First-principles data

crystal, symmetry, case, theory, result, lab value
fcc Ti(1 1 1) slab, -, 4.7 Å thick, CHGNet 0.3.0 (machine-learned potential), surface energy 0.6 J/m², Ti (P63/mmc): mean surface energy 1.7 J/m²
CdHgSe₂(11-20) slab, "P3m1, no. 156", 6.6 Å thick, DFT (PBE), surface energy 0.2 J/m², -
Zr4CdAlC2, P-6m2, "Sn substituting for Al, under -0.75% of biaxial strain in the (0001) plane, 1 in 4", DFT (PBE), density of states within about 0.4 eV of the Fermi level 0.516 states/eV per atom, -
β-TaNO(0 1 0) slab, "P2₁/c, no. 14", 10.1 Å thick, r²SCAN+D3(BJ)-ATM, surface energy 3.6 J/m², -